Computed values

According to GFN1-xTB (tight binding), ordered CoGe0.25Si0.75 (R3) (-2% uniaxial strain along [1-100]) has a cell volume per atom of 11.5 A^3/atom.
At the DFT-PBE level, Ni12CdAl3 (P4/mmm) shows a cell volume per atom of 11.8 A^3/atom.